r²SCAN predicts that YMg11Pd (space group No. 12) has a R at λ = 450 nm of 74 %, a R at λ = 550 nm of 71 %, a R at λ = 633 nm of 69 % and a R at λ = 650 nm of 70 %.